Ni₃Pd₃Ge₂Si (space group No. 189) | r²SCAN | 3d-projected electron count per Ni site in the occupied bands: 8.9 | band center ε_3d − EF of occupied Ni states: -1.96 eV | 4d-projected electron count per Pd site in the occupied bands: 9.3 | band center ε_4d − EF of occupied Pd states: -3.62 eV | 4s-projected electron count per Ge site in the occupied bands: 1.4 | band center ε_4s − EF of occupied Ge states: -9.62 eV
Mg₂Pt₃CuSi₄ (space group No. 115) | r²SCAN | 5d-projected electron count per Pt site in the occupied bands: 9.0 | band center ε_5d − EF of occupied Pt states: -4.79 eV | 3d-projected electron count per Cu site in the occupied bands: 9.7 | band center ε_3d − EF of occupied Cu states: -3.73 eV | 3p-projected electron count per Si site in the occupied bands: 3.1 | band center ε_3p − EF of occupied Si states: -4.41 eV